Simulation summary

| Formula | Symmetry | System | Functional | Remark | Highest zone-center phonon frequency [cm-1] |
|---|---|---|---|---|---|
| CdHg3Te4 | I-42m | +6.75% shear strain between [001] and [110] | PET-OMat-S (machine-learned potential) | without LO-TO splitting | 136 |